Relaxed structures from a DFT study of F on O's site next to Ga on In's site in In2O3 (Ia-3)

They can include metastable forms and reference structures, such as a clean host or a free molecule. Learned potentials proposed many of the starting structures, and made any amorphous part.

A periodic cell (FGaIn63O95, charge +1), relaxed in HSE06:
160
Lattice="-10.1395 0 10.1395 -10.1395 0 -10.1395 0 -10.1395 -10.1395" pbc="T T T"
O -8.947 -9.026 -16.761
O -11.709 -8.941 -16.322
In -10.148 -7.608 -15.549
In -7.592 -9.79 -15.211
O -13.632 -8.92 -14.069
O -9.038 -8.582 -13.989
O -11.267 -6.65 -13.984
O -6.291 -9.011 -13.612
In -14.859 -10.133 -12.675
In -12.734 -7.523 -12.665
In -10.455 -5.103 -12.662
In -7.646 -7.595 -12.646
F -11.473 -9.183 -11.859
O -8.97 -6.218 -11.63
O -14.051 -8.555 -11.312
O -3.952 -8.579 -11.342
O -6.202 -6.648 -11.332
O -11.251 -3.572 -11.33
O -8.845 -8.866 -11.163
O -11.573 -6.441 -11.166
Ga -10.057 -7.486 -10.372
In -12.738 -9.804 -10.069
In -2.537 -9.801 -10.145
In -7.596 -5.406 -10.132
In -12.647 -4.757 -10.132
In -15.224 -7.592 -9.788
In -5.067 -7.607 -9.804
In -10.14 -2.543 -9.797
O -11.2 -8.53 -9.151
O -6.659 -8.936 -9.057
O -16.769 -8.944 -9.018
O -9.075 -6.662 -8.977
O -13.642 -6.261 -9.042
O -3.512 -6.262 -9.025
O -8.573 -3.887 -9.016
O -11.704 -1.199 -9.031
O -1.121 -8.576 -8.944
O -14.088 -3.508 -8.941
O -3.887 -9.024 -8.581
O -16.405 -6.181 -8.571
O -6.28 -6.188 -8.574
O -11.333 -3.954 -8.572
O -8.945 -1.119 -8.573
O -14.012 -9 -8.546
In -15.558 -10.137 -7.593
In -10.475 -10.124 -7.641
In -17.75 -7.602 -7.599
In -12.648 -7.572 -7.643
In -7.611 -7.61 -7.616
In -2.541 -7.607 -7.607
In -14.867 -5.061 -7.6
In -9.796 -5.061 -7.604
In -4.73 -5.068 -7.608
In -12.679 -2.529 -7.603
In -7.601 -2.532 -7.603
In -10.483 -0.002 -7.605
O -8.949 -9.021 -6.654
O -11.33 -6.183 -6.649
O -1.197 -6.186 -6.625
O -16.404 -3.954 -6.631
O -6.262 -3.953 -6.636
O -14.015 -1.106 -6.629
O -11.703 -8.941 -6.264
O -16.326 -8.567 -6.254
O -6.191 -8.578 -6.278
O -14.089 -6.631 -6.273
O -3.957 -6.634 -6.263
O -9.021 -3.503 -6.263
O -11.257 -1.562 -6.259
O -18.72 -6.27 -6.175
O -8.573 -6.262 -6.21
O -13.641 -3.868 -6.179
O -3.503 -3.872 -6.185
O -6.631 -1.192 -6.184
In -10.138 -7.604 -5.426
In -15.205 -2.528 -5.409
In -5.067 -2.533 -5.413
In -7.608 -9.802 -5.074
In -12.68 -5.413 -5.071
In -2.532 -5.404 -5.079
In -17.742 -4.726 -5.068
In -7.604 -4.727 -5.074
In -12.671 -0.332 -5.063
In -15.216 -7.593 -4.721
In -5.081 -7.604 -4.739
In -10.139 -2.543 -4.731
O -13.647 -8.946 -3.972
O -6.641 -6.266 -3.959
O -11.705 -3.875 -3.952
O -8.545 -1.207 -3.969
O -9.027 -8.579 -3.889
O -11.258 -6.64 -3.89
O -16.796 -6.265 -3.936
O -1.554 -3.893 -3.944
O -16.318 -3.499 -3.873
O -6.181 -3.505 -3.874
O -14.077 -1.552 -3.87
O -3.956 -1.568 -3.874
O -6.258 -9.022 -3.508
O -14.021 -6.186 -3.503
O -3.888 -6.153 -3.512
O -19.077 -3.972 -3.492
O -8.941 -3.952 -3.5
O -11.306 -1.106 -3.494
In -9.734 -0.038 -2.569
In -12.674 -7.608 -2.541
In -7.61 -7.608 -2.54
In -15.555 -5.069 -2.534
In -10.482 -5.072 -2.538
In -5.426 -5.061 -2.53
In -2.538 -2.555 -2.537
In -17.741 -2.534 -2.536
In -12.667 -2.531 -2.532
In -7.588 -2.539 -2.533
In -4.731 -0.002 -2.538
O -11.334 -9.025 -1.569
O -8.944 -6.187 -1.566
O -3.856 -3.988 -1.55
O -14.014 -3.945 -1.567
O -16.397 -1.111 -1.565
O -6.289 -1.084 -1.552
O -6.184 -6.639 -1.199
O -11.249 -3.495 -1.193
O -19.17 -1.577 -1.193
O -9.018 -1.546 -1.198
O -8.573 -8.95 -1.119
O -11.707 -6.26 -1.122
O -16.773 -3.877 -1.115
O -6.628 -3.868 -1.108
O -13.637 -1.176 -1.107
O -3.509 -1.21 -1.119
In -10.142 -7.607 -0.344
In -15.209 -2.534 -0.343
In -5.068 -2.531 -0.328
In -7.609 -5.414 0.001
In -12.675 -4.724 -0.001
In -17.746 -0.345 0
In -7.648 -0.315 0.008
In -10.138 -2.541 0.346
O -8.575 -3.876 1.114
O -11.707 -1.174 1.123
O -9.027 -6.638 1.198
O -14.09 -3.499 1.195
O -16.322 -1.561 1.194
O -6.198 -1.557 1.195
O -11.333 -3.949 1.568
O -8.953 -1.125 1.56
In -9.797 -5.071 2.539
In -12.669 -2.536 2.545
In -7.603 -2.539 2.537
In -5.418 -0.005 2.528
O -14.012 -1.112 3.498
O -9.025 -3.508 3.879
O -11.248 -1.555 3.874
O -6.638 -1.195 3.955
In -12.67 -0.339 5.055
In -10.141 -2.54 5.416
O -8.576 -1.199 6.188
O -11.341 -1.124 6.638
In -9.8 -0.006 7.603

A periodic cell (FGaIn63O95, charge +1), relaxed in DD-r2SCAN (23.2% exact exchange):
160
Lattice="-10.079 0 10.079 -10.079 0 -10.079 0 -10.079 -10.079" pbc="T T T"
O -8.892 -8.975 -16.659
O -11.639 -8.885 -16.221
In -10.087 -7.563 -15.454
In -7.547 -9.732 -15.118
O -13.548 -8.865 -13.986
O -8.988 -8.53 -13.901
O -11.196 -6.612 -13.897
O -6.256 -8.96 -13.528
In -14.771 -10.072 -12.599
In -12.655 -7.479 -12.586
In -7.6 -7.55 -12.568
In -10.39 -5.073 -12.586
F -11.406 -9.124 -11.782
O -8.915 -6.179 -11.559
O -3.931 -8.527 -11.276
O -6.162 -6.609 -11.265
O -11.179 -3.55 -11.264
O -13.969 -8.505 -11.245
O -8.797 -8.81 -11.089
O -11.502 -6.405 -11.092
Ga -9.998 -7.441 -10.307
In -2.521 -9.743 -10.084
In -7.55 -5.373 -10.071
In -12.57 -4.73 -10.072
In -12.658 -9.746 -10.011
In -5.036 -7.56 -9.746
In -15.133 -7.548 -9.73
In -10.079 -2.527 -9.739
O -11.13 -8.478 -9.093
O -16.669 -8.889 -8.966
O -6.618 -8.879 -9.006
O -13.561 -6.226 -8.991
O -3.489 -6.226 -8.974
O -8.521 -3.86 -8.965
O -11.634 -1.194 -8.979
O -1.111 -8.524 -8.888
O -9.024 -6.622 -8.92
O -14.006 -3.487 -8.887
O -3.861 -8.973 -8.529
O -13.926 -8.95 -8.494
O -16.309 -6.142 -8.519
O -6.243 -6.147 -8.521
O -11.268 -3.934 -8.52
O -8.889 -1.109 -8.521
In -10.41 -10.062 -7.596
In -17.643 -7.557 -7.553
In -7.565 -7.563 -7.57
In -2.525 -7.561 -7.561
In -12.572 -7.527 -7.598
In -14.778 -5.031 -7.555
In -9.738 -5.03 -7.558
In -4.701 -5.037 -7.562
In -12.602 -2.514 -7.558
In -7.555 -2.516 -7.557
In -10.42 -0.002 -7.559
In -15.464 -10.076 -7.547
O -8.892 -8.969 -6.614
O -11.264 -6.143 -6.609
O -1.19 -6.146 -6.585
O -16.307 -3.933 -6.592
O -6.226 -3.931 -6.596
O -13.929 -1.096 -6.591
O -11.632 -8.885 -6.223
O -16.226 -8.516 -6.217
O -6.15 -8.526 -6.243
O -14.007 -6.593 -6.238
O -3.935 -6.594 -6.228
O -8.521 -6.226 -6.169
O -8.969 -3.481 -6.227
O -11.187 -1.552 -6.222
O -18.607 -6.235 -6.134
O -13.559 -3.843 -6.14
O -3.481 -3.847 -6.145
O -6.591 -1.186 -6.143
In -10.077 -7.559 -5.393
In -15.114 -2.513 -5.376
In -5.036 -2.518 -5.38
In -7.562 -9.743 -5.044
In -12.603 -5.38 -5.041
In -2.516 -5.371 -5.048
In -17.634 -4.698 -5.038
In -7.558 -4.699 -5.043
In -12.596 -0.329 -5.033
In -5.049 -7.558 -4.711
In -15.125 -7.547 -4.693
In -10.078 -2.526 -4.703
O -13.565 -8.89 -3.951
O -8.975 -8.527 -3.863
O -11.187 -6.6 -3.864
O -16.696 -6.23 -3.914
O -6.6 -6.23 -3.938
O -1.544 -3.868 -3.923
O -11.634 -3.849 -3.931
O -8.496 -1.2 -3.946
O -16.217 -3.478 -3.848
O -6.141 -3.482 -3.848
O -3.933 -1.559 -3.849
O -13.997 -1.543 -3.845
O -6.221 -8.971 -3.487
O -13.935 -6.146 -3.481
O -3.861 -6.114 -3.49
O -18.96 -3.951 -3.47
O -8.886 -3.931 -3.478
O -11.244 -1.094 -3.47
In -12.598 -7.562 -2.525
In -7.564 -7.562 -2.525
In -15.462 -5.039 -2.518
In -10.419 -5.042 -2.522
In -5.392 -5.03 -2.515
In -17.634 -2.518 -2.52
In -12.592 -2.517 -2.518
In -7.544 -2.523 -2.517
In -2.521 -2.539 -2.521
In -9.68 -0.035 -2.55
In -4.702 -0.002 -2.523
O -11.268 -8.974 -1.56
O -8.888 -6.147 -1.557
O -13.928 -3.925 -1.558
O -16.301 -1.101 -1.555
O -3.83 -3.968 -1.541
O -6.254 -1.074 -1.543
O -6.142 -6.601 -1.194
O -11.179 -3.474 -1.188
O -19.057 -1.568 -1.188
O -8.968 -1.537 -1.192
O -8.521 -8.894 -1.11
O -11.637 -6.225 -1.112
O -16.673 -3.851 -1.105
O -6.588 -3.843 -1.098
O -13.553 -1.171 -1.099
O -3.487 -1.204 -1.109
In -10.081 -7.561 -0.341
In -15.118 -2.519 -0.339
In -5.037 -2.516 -0.326
In -7.562 -5.382 0.001
In -12.598 -4.697 -0.001
In -17.639 -0.342 0.001
In -7.602 -0.311 0.007
In -10.076 -2.526 0.343
O -8.522 -3.851 1.104
O -11.635 -1.169 1.112
O -8.975 -6.599 1.193
O -14.007 -3.477 1.19
O -16.221 -1.552 1.19
O -6.158 -1.547 1.188
O -11.267 -3.928 1.559
O -8.896 -1.115 1.552
In -9.738 -5.041 2.525
In -12.592 -2.521 2.53
In -7.557 -2.524 2.522
In -5.385 -0.004 2.512
O -13.925 -1.102 3.478
O -11.175 -1.545 3.848
O -8.973 -3.486 3.854
O -6.598 -1.19 3.934
In -12.592 -0.335 5.025
In -10.079 -2.525 5.383
O -8.523 -1.194 6.148
O -11.274 -1.115 6.599
In -9.741 -0.005 7.558
